Simulation summary

At the LDA level, B₂GaInN₄ (Amm2) (+3.6% uniaxial strain along [010], other dimensions held) shows a strain energy of 13.35 meV atom⁻¹ and an applied uniaxial stress (σ > 0 for tension) of 13.31 GPa.

According to Vashishta (force field), ZB indium phosphide (-2% biaxial strain in the (110) plane) has a strain energy of 7.775 meV atom⁻¹ and a mean in-plane stress σ∥ (positive = tensile) of -2.452 GPa.

According to PET-OMat-S (machine-learned potential), InY₂ (P6₃/mmc) (+2.4% uniaxial strain along [1-100], other dimensions held) has a strain energy of 4.149 meV atom⁻¹ and an applied uniaxial stress (σ > 0 for tension) of 1.870 GPa.

According to r2SCAN+D3(BJ), BaCu₂O₂ (I4₁/amd) (+4.5% shear strain between [001] and [100]) has a strain energy of 1.882 meV atom⁻¹ and a shear stress τ of 0.834 GPa.

According to Tersoff (force field), Ge₂Si (I4̄m2) (+4.5% shear strain between [001] and [110]) has a strain energy of 9.385 meV atom⁻¹ and a shear stress τ of 3.072 GPa.

According to PBEsol+D3, AgAuAl2O4 (P-6m2) (+3% uniaxial strain along [0001]) has a strain energy of 14.20 meV atom⁻¹ and an applied uniaxial stress (σ > 0 for tension) of 13.54 GPa.

At the PBEsol level, Ba₃Lu₄O₉ (R3) (+0.75% shear strain between [1-100] and [0001]) shows a strain energy of 0.117 meV atom⁻¹ and a shear stress τ of 0.315 GPa.

According to PBEsol, InAl3Sb4 (P3m1) (+1% biaxial strain in the (11-20) plane) has a strain energy of 1.917 meV atom⁻¹ and a mean in-plane stress σ∥ (positive = tensile) of 1.004 GPa.

At the PET-MAD-S 1.6 (machine-learned potential) level, Al₄As₃P (Pmm2) (-4.5% uniaxial strain along [001], other dimensions held) shows a strain energy of 15.59 meV atom⁻¹ and an applied uniaxial stress (σ > 0 for tension) of -5.049 GPa.

At the LDA level, InNTi₃ (Pm3̄m) (+2% biaxial strain in the (001) plane, other dimensions held) shows a strain energy of 12.03 meV atom⁻¹ and a mean in-plane stress σ∥ (positive = tensile) of 6.695 GPa.

According to CHGNet 0.3.0 (machine-learned potential), L12 GeNi₃ (-4.5% biaxial strain in the (111) plane) has a strain energy of 37.30 meV atom⁻¹ and a mean in-plane stress σ∥ (positive = tensile) of -14.84 GPa.

According to PBEsol, cubic boron phosphide (-1% biaxial strain in the (110) plane) has a strain energy of 3.598 meV atom⁻¹ and a mean in-plane stress σ∥ (positive = tensile) of -4.558 GPa.

At the PBEsol+D3 level, AgHg2GaTe4 (I-42m) (+2.4% biaxial strain in the (001) plane, other dimensions held) shows a strain energy of 10.53 meV atom⁻¹ and a mean in-plane stress σ∥ (positive = tensile) of 2.288 GPa.

At the MACE-MPA-0 (machine-learned potential) level, CGe₃Si₂ (Imm2) (+2.25% shear strain between [010] and [100]) shows a strain energy of 0.680 meV atom⁻¹ and a shear stress τ of 0.546 GPa.

At the SevenNet-0 (machine-learned potential) level, Br₃Cl₅Sr₄ (Pm) (+3.6% shear strain between [100] and [010]) shows a strain energy of 1.095 meV atom⁻¹ and a shear stress τ of 0.294 GPa.

At the PBEsol level, MgZn7O8 (P3m1) (+1.5% biaxial strain in the (0001) plane) shows a strain energy of 3.403 meV atom⁻¹ and a mean in-plane stress σ∥ (positive = tensile) of 3.042 GPa.

According to PET-OMAD-S+D3(BJ) (machine-learned potential), 2H-tungsten disulfide (P6₃/mmc) (+1% biaxial strain in the (0001) plane) has a strain energy of 3.288 meV atom⁻¹ and a mean in-plane stress σ∥ (positive = tensile) of 3.132 GPa.

According to GFN1-xTB (tight binding), GeSi (P6₃mc) (-0.5% biaxial strain in the (10-10) plane) has a strain energy of 0.543 meV atom⁻¹ and a mean in-plane stress σ∥ (positive = tensile) of -0.754 GPa.

At the rVV10 level, W3Se2Te4 (P-6m2) (-2.4% uniaxial strain along [0001], other dimensions held) shows a strain energy of 2.718 meV atom⁻¹ and an applied uniaxial stress (σ > 0 for tension) of -1.527 GPa.

According to MACE-MPA-0 (machine-learned potential), B₂FeInO₆ (R3̄) (+1% uniaxial strain along [11-20]) (remark: not the ground state) has a strain energy of 0.757 meV atom⁻¹ and an applied uniaxial stress (σ > 0 for tension) of 2.420 GPa.

According to r²SCAN, B₂GaN₂P (I4̄m2) (-1.5% biaxial strain in the (110) plane, other dimensions held) has a strain energy of 7.783 meV atom⁻¹ and a mean in-plane stress σ∥ (positive = tensile) of -8.508 GPa.

At the r2SCAN+SOC level, AsGa₆P₂Sb₃ (P3m1) (+1.2% uniaxial strain along [0001]) shows a strain energy of 1.371 meV atom⁻¹ and an applied uniaxial stress (σ > 0 for tension) of 1.461 GPa.

At the PBEsol level, ScAgSSe (Cm) (-1% biaxial strain in the (010) plane) shows a strain energy of 1.586 meV atom⁻¹ and a mean in-plane stress σ∥ (positive = tensile) of -1.268 GPa.

At the r2SCAN+SOC level, HfMoSi2C4 (P3m1) (-1% biaxial strain in the (0001) plane) shows a strain energy of 3.196 meV atom⁻¹ and a mean in-plane stress σ∥ (positive = tensile) of -4.182 GPa.

At the PBEsol level, Cl₆KLiPd (P312) (-2.4% biaxial strain in the (11-20) plane) shows a strain energy of 2.172 meV atom⁻¹ and a mean in-plane stress σ∥ (positive = tensile) of -0.549 GPa.

According to MACE-MPA-0 (machine-learned potential), BeCdS₄Zn₂ (P3m1) (+6.75% shear strain between [1-100] and [0001]) has a strain energy of 6.541 meV atom⁻¹ and a shear stress τ of 1.502 GPa.

At the PET-OMAD-S (machine-learned potential) level, B₂NP (I4̄2d) (-2% uniaxial strain along [100]) shows a strain energy of 4.653 meV atom⁻¹ and an applied uniaxial stress (σ > 0 for tension) of -8.550 GPa.

According to MEAM (force field), omega-phase titanium (+1.5% uniaxial strain along [0001]) has a strain energy of 2.082 meV atom⁻¹ and an applied uniaxial stress (σ > 0 for tension) of 2.483 GPa.

At the LDA level, AsBi₃Se₆ (R3m) (+2% biaxial strain in the (0001) plane) shows a strain energy of 6.108 meV atom⁻¹ and a mean in-plane stress σ∥ (positive = tensile) of 1.861 GPa.

At the PET-OMat-S (machine-learned potential) level, rubidium cadmium chloride (P6₃/mmc) (+0.75% biaxial strain in the (10-10) plane) shows a strain energy of 0.312 meV atom⁻¹ and a mean in-plane stress σ∥ (positive = tensile) of 0.210 GPa.

At the r²SCAN level, GeTe₄Zn₂ (I4̄2m) (+0.75% uniaxial strain along [100]) shows a strain energy of 0.184 meV atom⁻¹ and an applied uniaxial stress (σ > 0 for tension) of 0.255 GPa.

According to rMS-RPBEl, BeSeTeZn (Pmm2) (+1% uniaxial strain along [001]) has a strain energy of 0.520 meV atom⁻¹ and an applied uniaxial stress (σ > 0 for tension) of 0.671 GPa.